First-principles data

r²SCAN run on Pt2Er Laves phase, (311) facet finished: electron work function = 3.97 eV
r²SCAN run on PtCoFeMn (F-43m, #216), (110) facet finished: electron work function = 4.84 eV
r²SCAN run on W9Nb (P4/mmm, #123), (112) facet finished: electron work function = 4.41 eV
r²SCAN run on Ni5Co3 (P2/m, #10), (011) facet finished: electron work function = 4.61 eV